Relaxed structures from a DFT study of a Ga vacancy near the interface of SiO2 on the polar faces of Al0.25Ga0.75N

They can include metastable forms and reference structures, such as a clean host or a free molecule. Learned potentials proposed many of the starting structures, and made any amorphous part.

A periodic cell (Al20Ga58H6N75O73Si33, charge -2, net moment 1 μB), relaxed in r2SCAN:
265
Lattice="11.4786 0 0 -0.4415 11.4701 0 0.8757 -0.6175 24.9292" pbc="T T T"
N 8.538 7.21 0.54
N 9.44 4.07 0.675
N 0.212 6.427 0.706
N 1.084 3.31 0.832
N 6.26 4.904 0.786
N 3.319 5.687 0.775
N 7.752 10.293 0.827
N 1.972 0.291 0.862
N 10.442 1.032 0.913
N 7.225 1.801 0.856
N 10.853 9.504 0.886
N 4.166 2.557 0.961
N 4.566 10.794 1.073
Ga 8.069 5.381 1.231
N 5.357 8.002 1.15
Ga 11.198 4.644 1.317
Ga 10.327 7.665 1.281
Ga 6.737 -0.009 1.398
Ga 3.793 0.72 1.444
Al 0.676 1.553 1.432
Ga 9.043 2.298 1.378
Ga 2.861 3.905 1.402
Al 5.039 6.207 1.411
Ga 1.973 6.938 1.436
Ga 7.171 8.475 1.351
Al 1.167 9.961 1.416
Al 9.501 10.764 1.407
Ga 5.94 3.144 1.458
N 2.536 8.745 1.459
Si 4.198 9.192 1.581
N 0.657 1.6 3.313
N 9.012 2.347 3.337
N 11.197 4.633 3.281
N 8.077 5.4 3.255
N 10.326 7.669 3.27
N 7.251 8.449 3.347
N 9.453 10.744 3.303
N 6.833 0.062 3.376
N 3.731 0.826 3.415
N 5.947 3.152 3.41
N 2.845 3.929 3.368
N 5.027 6.128 3.368
N 1.969 6.862 3.431
N 4.223 9.206 3.433
N 1.052 10.007 3.353
Al 2.406 8.705 3.723
Ga 10.355 1.066 3.91
Ga 1.065 3.388 3.933
Ga 9.423 4.154 3.906
Al 6.354 4.917 3.925
Ga 0.178 6.405 3.936
Ga 8.562 7.17 3.917
Al 5.5 7.91 3.88
Ga 10.779 9.466 3.911
Ga 1.956 0.304 3.957
Ga 7.248 1.839 3.974
Ga 4.161 2.619 3.971
Al 3.3 5.661 3.975
Ga 7.694 10.232 3.957
Ga 4.626 11.007 3.979
N 6.367 4.915 5.847
N 5.46 7.96 5.828
N 2.422 8.687 5.822
N 1.951 0.315 5.903
N 10.338 1.069 5.873
N 7.217 1.806 5.933
N 4.144 2.616 5.937
N 1.016 3.402 5.89
N 9.47 4.163 5.881
N 3.267 5.686 5.885
N 0.188 6.391 5.919
N 8.549 7.187 5.891
N 10.77 9.466 5.87
N 7.648 10.271 5.933
N 4.626 10.982 5.962
Al 1.951 6.941 6.406
Al 4.159 9.198 6.418
Ga 1.087 9.968 6.424
Al 6.791 0.055 6.505
Ga 3.723 0.806 6.504
Ga 0.625 1.593 6.485
Ga 9.002 2.36 6.459
Ga 5.926 3.147 6.514
Ga 2.796 3.906 6.49
Al 11.2 4.64 6.478
Ga 8.111 5.409 6.535
Ga 5.048 6.192 6.515
Ga 10.316 7.689 6.481
Ga 7.202 8.455 6.51
Ga 9.448 10.745 6.476
N 1.942 6.907 8.344
N 6.78 0.079 8.413
N 0.65 1.552 8.44
N 8.985 2.36 8.395
N 2.812 3.869 8.44
N 11.192 4.609 8.378
N 10.283 7.721 8.438
N 4.202 9.185 8.371
N 1.077 10.048 8.417
N 9.45 10.74 8.433
N 3.678 0.847 8.491
N 5.877 3.194 8.488
N 8.053 5.404 8.511
N 5.082 6.202 8.535
N 7.153 8.442 8.497
Ga 0.129 6.414 8.939
Ga 2.398 8.718 8.877
Al 1.939 0.319 9.024
Ga 10.317 1.091 8.972
Ga 7.222 1.878 9.047
Al 4.13 2.642 8.967
Ga 3.296 5.641 9.037
Ga 10.803 9.483 9.042
Ga 7.657 10.241 9.008
Ga 4.581 10.988 9.008
Ga 1.04 3.348 9.086
Ga 9.425 4.129 9.06
Ga 8.524 7.204 9.132
Al 6.335 4.919 9.166
Al 5.439 7.966 9.157
N 4.087 2.684 10.82
N 2.369 8.645 10.815
N 10.297 1.11 10.886
N 0.157 6.448 10.874
N 7.686 10.267 10.948
N 1.941 0.333 10.988
N 7.263 1.889 10.998
N 9.434 4.075 10.989
N 3.217 5.681 11.046
N 4.536 10.98 11.032
N 0.991 3.262 11.053
N 6.317 4.918 11.141
Al 1.885 6.915 11.134
N 8.536 7.226 11.085
N 10.836 9.528 11.054
N 5.355 8.054 11.166
Ga 3.743 0.921 11.353
Ga 9.456 10.797 11.375
Ga 6.792 0.099 11.558
Al 0.528 1.484 11.616
Al 9.017 2.335 11.605
Ga 5.835 3.069 11.612
Ga 11.205 4.65 11.565
Al 3.938 9.284 11.631
Ga 1.177 9.984 11.555
Ga 2.757 3.858 11.699
Ga 8.162 5.392 11.698
Ga 10.341 7.705 11.745
Ga 7.223 8.526 11.743
Ga 4.975 6.205 11.838
O 5.196 2.161 13.122
O 2.604 9.655 13.057
O 11.643 0.823 13.208
H 2.805 3.8 13.223
O 6.941 -0.048 13.33
O 9.311 2.084 13.295
O 11.379 5.205 13.289
H 10.564 7.869 13.253
O 8.685 5.325 13.429
O 7.487 8.934 13.515
O 4.958 6.17 13.687
Si 10.263 1.031 14.062
Si 7.442 10.418 14.148
O 9.002 11.046 14.121
Si 10.08 5.325 14.224
Si 5.277 2.483 14.695
Si 2.943 9.429 14.669
O 4.156 10.47 14.804
O 6.401 3.66 14.855
O 3.43 7.916 14.85
Si 4.184 6.493 15.064
O 3.792 2.882 15.215
O 10.091 6.642 15.215
O 10.169 4.087 15.252
O 2.998 5.395 15.325
O 10.704 1.555 15.536
O 5.759 1.246 15.608
O 6.694 10.437 15.613
O 1.195 3.368 15.695
O 1.738 9.678 15.714
Si 5.675 -0.346 15.817
Si 2.721 3.892 15.876
Si 11.113 3.057 16.022
O 7.747 5.735 15.97
Si 7.142 4.226 16.17
Si 8.934 6.813 16.316
O 5.085 6.633 16.446
O 8.552 8.406 16.456
O 10.783 9.832 16.53
O 8.189 3.155 16.777
Si 0.814 9.513 17.042
O 5.981 4.355 17.302
Si 9.359 9.569 17.254
O 4.58 10.842 17.265
O 2.98 3.89 17.454
O 8.553 10.957 17.524
O 10.689 3.196 17.598
O 0.837 8.013 17.703
Si 5.586 5.843 17.808
O 9.444 6.402 17.798
Si 9.135 3.141 18.101
O 1.263 10.626 18.152
O 6.911 6.389 18.618
Si 5.224 -0.125 18.787
Si 8.375 0.26 18.814
Si 3.039 4.736 18.812
O 4.346 5.706 18.832
O 9.709 9.1 18.769
O 6.797 0.207 18.854
O 8.924 1.753 18.891
O 1.72 5.688 18.899
Si 8.453 5.948 19.008
O 4.397 1.227 19.101
O 8.656 4.332 19.09
Si 1.27 7.236 19.088
O 2.604 8.036 19.514
Si 1.509 -0.269 19.676
O 4.363 10.056 19.682
O 1.957 1.262 19.875
O 3.168 3.587 19.934
O 11.426 -0.404 20.067
Si 9.777 10.008 20.106
Si 3.396 1.996 20.151
O 11.567 7.244 20.206
O 8.414 10.936 20.2
O 8.984 6.61 20.367
Si 3.171 9.243 20.41
O 1.948 10.279 20.669
Si 10.217 7.355 21.117
O 6.613 8.85 21.063
O 9.862 8.944 21.276
O 6.081 0.314 21.504
O 3.998 1.848 21.626
O 3.647 8.61 21.795
Ga 6.808 10.485 21.78
Si 5.203 1.208 22.532
O 10.279 6.847 22.649
O 1.522 7.187 22.861
Si 2.906 7.967 23.093
O 5.423 4.779 23.227
O 1.727 0.136 23.342
O 10.94 1.906 23.294
O 11.185 4.503 23.283
O 7.955 5.65 23.284
O 7.65 10.731 23.343
O 6.072 2.224 23.395
O 8.697 3.155 23.427
O 2.72 4.609 23.445
O 4.387 0.162 23.544
Ga 1.147 5.549 23.643
O 8.337 8.215 23.57
Ga 7.061 4.031 23.674
Si 8.998 6.724 23.692
O 10.223 10.181 23.658
Si 10.254 3.279 23.771
O 3.947 6.941 23.783
Ga 11.483 0.329 23.882
Si 4.108 5.294 23.911
Si 3 -0.505 24.041
O 2.587 9.32 23.985
Si 8.72 9.722 23.995
H 2.014 2.742 24.737
H 8.046 1.239 24.761
H 11.718 8.925 24.791
H 5.196 1.986 24.863

A periodic cell (Al20Ga58H6N75O73Si33, charge -3), relaxed in r2SCAN:
265
Lattice="11.4786 0 0 -0.4415 11.4701 0 0.8757 -0.6175 24.9292" pbc="T T T"
N 8.539 7.205 0.543
N 9.452 4.091 0.711
N 0.237 6.436 0.742
N 6.273 4.902 0.8
N 3.334 5.607 0.829
N 1.929 0.319 0.924
N 10.408 1.034 0.925
N 7.23 1.821 0.883
N 1.071 3.305 0.875
N 10.816 9.511 0.868
N 7.765 10.274 0.878
N 4.173 2.558 0.986
N 4.577 10.846 1.141
Ga 8.075 5.389 1.246
N 5.372 7.992 1.192
Ga 11.213 4.666 1.327
Ga 10.337 7.663 1.273
Al 1.153 9.954 1.342
Ga 6.76 0.007 1.421
Ga 9.039 2.322 1.396
Al 5.037 6.193 1.419
Ga 2.005 6.925 1.402
Ga 7.186 8.464 1.371
Al 9.492 10.765 1.435
Ga 3.763 0.735 1.469
Al 0.634 1.563 1.461
Ga 5.939 3.152 1.479
Ga 2.846 3.869 1.46
N 2.536 8.747 1.452
Si 4.201 9.205 1.517
N 0.635 1.603 3.343
N 11.198 4.638 3.305
N 8.075 5.404 3.275
N 10.324 7.671 3.275
N 1.045 10.002 3.327
N 9.456 10.746 3.328
N 6.841 0.069 3.406
N 3.717 0.833 3.441
N 9.007 2.356 3.36
N 5.941 3.153 3.433
N 2.837 3.916 3.416
N 5.027 6.12 3.382
N 1.98 6.863 3.429
N 7.256 8.446 3.368
N 4.218 9.211 3.416
Al 2.407 8.708 3.661
Ga 1.94 0.292 3.95
Ga 10.342 1.068 3.93
Ga 9.426 4.162 3.918
Al 6.353 4.919 3.938
Ga 0.189 6.414 3.929
Ga 8.567 7.171 3.928
Al 5.49 7.914 3.851
Ga 10.787 9.463 3.909
Ga 7.247 1.844 3.991
Ga 4.158 2.615 3.998
Ga 1.053 3.387 3.955
Al 3.299 5.662 3.98
Ga 7.694 10.23 3.968
Ga 4.62 11.003 3.961
N 5.457 7.961 5.822
N 2.419 8.689 5.832
N 1.944 0.311 5.907
N 10.331 1.068 5.893
N 1.01 3.4 5.913
N 9.468 4.165 5.898
N 6.366 4.915 5.861
N 3.265 5.686 5.895
N 0.19 6.393 5.925
N 8.551 7.186 5.905
N 10.77 9.465 5.875
N 7.647 10.269 5.948
N 7.216 1.809 5.952
N 4.144 2.614 5.963
N 4.624 10.982 5.962
Al 1.951 6.946 6.403
Al 4.155 9.198 6.405
Ga 1.087 9.963 6.422
Al 6.786 0.053 6.504
Ga 3.719 0.798 6.499
Ga 0.622 1.589 6.492
Ga 9.001 2.362 6.47
Ga 5.925 3.149 6.524
Ga 2.793 3.907 6.493
Al 11.199 4.645 6.484
Ga 8.11 5.41 6.541
Ga 5.046 6.198 6.51
Ga 10.319 7.69 6.483
Ga 7.196 8.453 6.506
Ga 9.448 10.741 6.481
N 6.778 0.078 8.417
N 8.986 2.358 8.407
N 2.81 3.869 8.446
N 11.19 4.611 8.385
N 1.94 6.905 8.352
N 10.283 7.721 8.444
N 4.202 9.182 8.369
N 1.072 10.047 8.424
N 9.45 10.737 8.439
N 3.675 0.843 8.494
N 0.647 1.55 8.45
N 5.877 3.194 8.499
N 8.051 5.402 8.519
N 5.081 6.201 8.537
N 7.151 8.438 8.5
Ga 0.127 6.414 8.941
Ga 2.398 8.719 8.869
Al 1.937 0.316 9.024
Ga 10.315 1.084 8.98
Ga 7.221 1.876 9.045
Al 4.127 2.639 8.962
Ga 3.296 5.64 9.033
Ga 10.8 9.484 9.05
Ga 7.657 10.239 9.004
Ga 4.577 10.984 9
Ga 1.038 3.348 9.085
Ga 9.424 4.128 9.063
Ga 8.523 7.203 9.13
Al 6.333 4.919 9.168
Al 5.436 7.965 9.153
N 4.084 2.682 10.817
N 2.37 8.646 10.81
N 10.295 1.103 10.897
N 0.157 6.447 10.879
N 7.685 10.262 10.943
N 1.941 0.33 10.991
N 7.264 1.887 10.997
N 9.435 4.074 10.991
N 3.217 5.68 11.046
N 4.533 10.976 11.028
N 0.99 3.262 11.052
N 6.316 4.917 11.143
Al 1.887 6.915 11.121
N 8.537 7.22 11.084
N 10.832 9.526 11.066
N 5.352 8.05 11.166
Ga 3.743 0.919 11.347
Ga 9.448 10.792 11.403
Ga 6.789 0.094 11.542
Al 0.531 1.486 11.612
Al 9.016 2.334 11.603
Ga 5.834 3.066 11.603
Ga 11.205 4.648 11.566
Al 3.936 9.281 11.63
Ga 1.177 9.979 11.553
Ga 2.757 3.857 11.694
Ga 8.162 5.388 11.7
Ga 10.34 7.702 11.749
Ga 7.221 8.519 11.728
Ga 4.972 6.202 11.837
O 5.2 2.152 13.109
O 2.607 9.64 13.057
O 11.659 0.851 13.214
H 2.804 3.797 13.218
O 6.938 -0.06 13.313
O 9.31 2.094 13.296
O 11.376 5.191 13.294
H 10.556 7.857 13.26
O 8.682 5.308 13.431
O 7.499 8.922 13.499
O 4.954 6.16 13.686
Si 10.268 1.038 14.049
O 9.015 11.04 14.046
Si 7.45 10.409 14.118
Si 10.077 5.308 14.228
Si 5.274 2.468 14.683
Si 2.938 9.412 14.672
O 4.161 10.443 14.803
O 6.39 3.65 14.856
O 3.42 7.895 14.856
Si 4.177 6.473 15.064
O 3.781 2.853 15.19
O 10.086 6.625 15.217
O 10.169 4.072 15.258
O 2.994 5.369 15.316
O 10.688 1.538 15.536
O 5.764 1.229 15.584
O 6.713 10.424 15.582
O 1.189 3.345 15.709
O 1.719 9.659 15.698
Si 5.693 -0.363 15.801
Si 2.72 3.865 15.867
Si 11.104 3.036 16.034
O 7.743 5.712 15.97
Si 7.14 4.204 16.173
Si 8.933 6.789 16.324
O 5.079 6.607 16.444
O 8.544 8.375 16.471
O 10.751 9.838 16.492
O 8.184 3.129 16.775
Si 0.773 9.486 17.019
O 4.627 10.826 17.25
O 5.982 4.333 17.307
Si 9.345 9.557 17.259
O 3.017 3.856 17.436
O 8.493 10.915 17.52
O 10.674 3.167 17.606
O 0.755 7.966 17.638
Si 5.582 5.819 17.809
O 9.443 6.355 17.798
Si 9.118 3.092 18.111
O 1.237 10.587 18.133
O 6.907 6.369 18.622
O 9.763 9.08 18.749
Si 5.227 -0.171 18.79
Si 3.036 4.711 18.792
O 1.712 5.653 18.823
O 4.342 5.685 18.831
O 6.776 0.208 18.926
Si 8.359 0.198 18.863
O 8.91 1.706 18.887
Si 8.452 5.912 19.01
Si 1.23 7.196 19.021
O 4.393 1.187 19.085
O 8.641 4.296 19.094
O 2.547 8.042 19.376
O 4.315 9.993 19.61
Si 1.505 -0.296 19.661
O 1.962 1.238 19.852
O 3.159 3.561 19.913
O 11.431 -0.402 20.06
Si 3.398 1.968 20.126
Si 9.793 9.992 20.102
O 11.563 7.147 20.174
O 8.435 10.853 20.163
O 8.967 6.601 20.36
Si 3.124 9.184 20.354
O 1.938 10.253 20.652
Si 10.231 7.325 21.103
O 9.939 8.911 21.253
O 4.032 1.846 21.591
O 3.6 8.473 21.668
O 5.862 -0.071 21.783
Si 5.165 1.175 22.552
O 10.263 6.828 22.637
O 1.724 7.275 23.003
Ga 5.67 10.154 23.087
O 5.393 4.6 23.238
Si 3.252 8.078 23.244
O 10.996 2.011 23.307
O 7.894 5.695 23.298
O 1.65 0.221 23.385
O 6.143 2.132 23.358
O 8.744 3.23 23.441
O 11.227 4.605 23.372
O 2.681 4.43 23.529
O 9.981 10.372 23.542
Ga 1.255 5.64 23.645
O 8.348 8.228 23.579
O 4.279 0.281 23.685
Ga 7.083 4.025 23.684
Si 8.989 6.731 23.692
O 4.777 8.83 23.744
O 7.317 10.629 23.653
Si 10.299 3.364 23.8
Ga 11.395 0.391 23.884
Si 4.086 5.114 23.95
O 3.918 6.704 23.878
O 2.411 9.393 24.018
Si 8.595 9.751 24.038
Si 2.889 -0.456 24.1
H 8.033 1.24 24.788
H 2.017 2.764 24.781
H 11.718 8.904 24.771
H 5.181 1.979 24.889

A periodic cell (Al20Ga58H6N75O73Si33, charge +3), relaxed in r2SCAN:
265
Lattice="11.4786 0 0 -0.4415 11.4701 0 0.8757 -0.6175 24.9292" pbc="T T T"
N 8.629 7.178 0.471
N 5.617 7.83 0.455
N 9.43 4.132 0.611
N 6.268 4.92 0.648
N 0.189 6.483 0.64
N 7.245 1.891 0.776
N 1.073 3.437 0.792
N 3.313 5.765 0.751
N 10.794 9.573 0.823
N 7.821 10.329 0.799
N 4.677 10.811 0.776
N 1.923 0.546 0.892
N 10.443 1.109 0.869
N 4.186 2.735 0.888
N 4.125 9.845 0.899
Ga 8.088 5.417 1.23
Ga 11.152 4.714 1.305
Al 5.083 6.269 1.342
Ga 10.339 7.724 1.292
Ga 7.206 8.486 1.283
Al 0.978 10.25 1.304
Ga 9.074 2.391 1.364
Ga 2.829 4.008 1.415
Al 9.524 10.852 1.442
Ga 7.046 0.144 1.465
Al 0.585 1.741 1.475
Ga 5.97 3.212 1.456
Ga 1.849 6.775 1.487
Ga 3.567 1.127 1.578
N 11.206 4.71 3.244
N 8.076 5.458 3.196
N 5.056 6.243 3.241
N 10.316 7.736 3.228
N 7.196 8.496 3.225
N 1.148 10.009 3.151
N 6.811 0.11 3.314
N 0.661 1.673 3.315
N 9.008 2.405 3.294
N 2.852 4.023 3.333
N 1.987 7.024 3.327
N 9.476 10.807 3.294
N 3.767 0.897 3.386
N 5.955 3.233 3.357
N 4.154 9.245 3.421
Ga 9.425 4.214 3.925
Al 6.363 5.008 3.923
Ga 8.536 7.235 3.907
Al 5.446 8.025 3.901
Al 2.455 8.803 3.926
Ga 10.811 9.512 3.899
Ga 1.955 0.348 3.959
Ga 10.35 1.137 3.959
Ga 7.248 1.913 3.998
Ga 4.19 2.727 4.022
Ga 1.067 3.467 3.975
Al 3.339 5.766 3.952
Ga 0.154 6.484 3.96
Ga 7.702 10.257 3.961
Ga 4.613 10.98 3.992
N 6.363 4.98 5.807
N 3.272 5.771 5.825
N 8.559 7.255 5.845
N 5.47 8.019 5.814
N 2.404 8.751 5.843
N 10.805 9.529 5.819
N 1.963 0.353 5.857
N 10.349 1.127 5.869
N 7.225 1.857 5.905
N 4.151 2.681 5.917
N 1.028 3.463 5.884
N 9.475 4.221 5.856
N 0.208 6.454 5.881
N 7.653 10.32 5.886
N 4.638 11.045 5.93
Al 6.8 0.105 6.532
Ga 3.735 0.86 6.532
Ga 0.641 1.642 6.522
Ga 9.014 2.412 6.495
Ga 5.941 3.211 6.542
Ga 2.807 3.985 6.51
Al 11.207 4.701 6.498
Ga 8.113 5.473 6.544
Al 1.957 6.996 6.463
Ga 10.327 7.759 6.505
Ga 7.209 8.508 6.546
Al 4.175 9.26 6.461
Ga 1.081 10.037 6.518
Ga 9.461 10.795 6.492
Ga 5.057 6.257 6.55
N 1.953 6.961 8.344
N 6.795 0.118 8.411
N 0.675 1.588 8.444
N 9.004 2.393 8.398
N 2.832 3.929 8.423
N 11.206 4.672 8.366
N 10.307 7.78 8.434
N 4.208 9.238 8.375
N 9.469 10.776 8.41
N 3.696 0.9 8.463
N 5.896 3.236 8.473
N 8.063 5.45 8.484
N 5.089 6.248 8.524
N 7.17 8.489 8.493
N 1.09 10.107 8.456
Ga 2.41 8.763 8.943
Ga 10.334 1.109 9.023
Al 4.141 2.687 8.986
Ga 0.146 6.468 8.99
Al 1.983 0.379 9.101
Ga 7.238 1.915 9.074
Ga 1.054 3.399 9.093
Ga 9.442 4.172 9.066
Ga 3.3 5.696 9.08
Ga 10.805 9.546 9.131
Ga 7.69 10.29 9.051
Ga 4.587 11.047 9.062
Al 6.348 4.961 9.181
Ga 8.546 7.244 9.15
Al 5.448 8.016 9.183
N 4.104 2.739 10.811
N 10.32 1.121 10.917
N 0.175 6.488 10.908
N 2.382 8.687 10.861
N 2.015 0.394 11.04
N 7.275 1.918 11.013
N 1.012 3.309 11.027
N 9.451 4.105 10.967
N 7.719 10.293 10.96
N 4.55 11.026 11.04
N 6.333 4.939 11.135
N 3.223 5.728 11.051
N 8.561 7.24 11.083
N 10.849 9.579 11.117
Al 1.896 6.961 11.233
N 5.365 8.077 11.167
Ga 6.811 0.112 11.56
Ga 3.83 1.012 11.558
Al 0.57 1.536 11.616
Al 9.04 2.371 11.606
Ga 5.838 3.087 11.613
Ga 11.215 4.673 11.573
Ga 1.205 10.049 11.62
Ga 9.456 10.833 11.597
Ga 2.769 3.9 11.698
Ga 8.178 5.407 11.71
Ga 7.237 8.536 11.719
Al 3.963 9.332 11.67
Ga 10.352 7.74 11.793
Ga 4.988 6.22 11.852
O 5.069 1.951 13.044
O 2.651 9.703 13.105
O 11.713 0.918 13.22
H 2.821 3.812 13.216
O 6.933 -0.085 13.33
O 9.321 2.117 13.294
O 11.383 5.121 13.316
H 10.557 7.85 13.307
O 8.684 5.219 13.426
O 7.528 8.892 13.49
O 4.949 6.055 13.68
O 9.078 11.017 13.779
Si 10.298 1.057 14.005
Si 7.491 10.384 14.075
Si 10.074 5.206 14.24
Si 5.185 2.249 14.656
O 3.22 7.676 14.732
Si 2.956 9.258 14.683
O 6.364 3.382 14.802
O 4.351 10.027 14.884
Si 4.116 6.342 15.032
O 3.704 2.676 15.141
O 10.063 6.525 15.223
O 10.141 3.976 15.286
O 2.996 5.195 15.337
O 10.624 1.425 15.543
O 5.599 0.999 15.575
O 6.877 10.432 15.592
O 1.143 3.212 15.745
O 1.784 9.597 15.749
Si 5.328 10.895 15.828
Si 2.685 3.697 15.865
O 7.726 5.513 15.949
Si 11.058 2.921 16.061
Si 7.101 4 16.117
Si 8.899 6.609 16.32
O 5.032 6.547 16.404
O 8.507 8.193 16.537
O 10.765 9.616 16.561
O 8.108 2.926 16.801
Si 0.824 9.399 17.045
O 5.907 4.207 17.202
Si 9.35 9.339 17.313
O 4.75 10.58 17.312
O 3.011 3.656 17.438
O 10.611 3.007 17.633
O 8.517 10.701 17.65
Si 5.568 5.704 17.717
O 9.434 6.151 17.789
O 0.973 7.933 17.774
Si 9.059 2.902 18.125
O 1.213 10.553 18.146
O 6.89 6.214 18.577
Si 3.082 4.565 18.746
Si 5.24 -0.334 18.812
O 1.775 5.526 18.829
O 4.362 5.559 18.788
O 9.778 8.857 18.817
Si 8.355 0.015 18.941
O 8.898 1.521 18.959
Si 8.411 5.714 18.963
O 6.771 0.043 19.071
O 4.342 0.99 19.073
O 8.568 4.104 19.118
Si 1.335 7.052 19.095
Si 1.427 -0.357 19.651
O 2.599 7.811 19.791
O 4.341 9.891 19.793
O 1.899 1.167 19.895
O 3.222 3.446 19.914
Si 3.369 1.848 20.062
Si 9.787 9.79 20.138
O 10.922 10.934 20.103
O 11.593 6.925 20.178
O 8.927 6.411 20.346
O 8.37 10.597 20.283
Si 3.082 9.162 20.49
O 1.862 10.195 20.67
Si 10.23 7.11 20.994
O 9.979 8.691 21.296
O 4.015 1.703 21.558
O 6.082 0.062 21.782
O 3.49 8.781 22.041
Ga 6.413 10.04 22.317
Si 5.221 1.225 22.486
O 10.324 6.488 22.556
O 6.101 8.314 22.738
O 1.313 7.428 23.034
O 6.038 2.477 23.183
O 8.864 3.808 23.209
O 7.746 6.072 23.25
O 1.751 0.365 23.314
O 10.459 1.804 23.325
O 11.571 4.212 23.259
O 2.792 4.909 23.27
O 5.429 5.715 23.319
Si 2.677 8.2 23.288
Ga 1.103 5.658 23.55
O 7.648 10.686 23.451
Ga 7.132 3.962 23.649
O 8.685 8.269 23.553
O 10.329 10.282 23.571
O 4.43 0.345 23.713
Si 10.311 3.345 23.718
Si 9.193 6.742 23.671
Si 6.441 7.038 23.667
Ga 11.481 0.452 23.821
Si 3.965 5.643 24.016
Si 8.871 9.803 23.971
Si 2.977 -0.241 24.089
O 3.581 7.248 24.288
O 2.5 9.529 24.308
H 8.111 1.223 24.683
H 1.977 2.84 24.696
H 11.597 8.998 24.73
H 5.126 2.116 24.796
